Computed values

crystal; symmetry; method; ⟨dNN⟩ (Mo site, 6-fold coordination) [Å]
SnMoSSe3; Pm; r2SCAN+rVV10; 2.520